Within DFT (r2SCAN), a (001)-oriented surface of bismuth scandium sulfide BiSc<sub>6</sub>S<sub>4</sub> (Cmcm) (BiSc termination above Sc) is found to have a vacuum work function of 3.18 eV. The (110) surface of AgCr2S4 (Fd-3m) (ending in S over Cr) was studied in DFT (r2SCAN), where its vacuum work function equals 6.10 eV. Within DFT (r2SCAN), a (100)-oriented surface of yttrium cadmium germanide Y<sub>2</sub>CdGe<sub>2</sub> (P4/mbm) (Ge termination above Y) is found to have a vacuum work function of 3.75 eV. a (010)-oriented LuNiO<sub>3</sub> perovskite surface (P2<sub>1</sub>/c) (2 O termination above Lu) was studied in DFT (r2SCAN), where its vacuum work function equals 5.62 eV.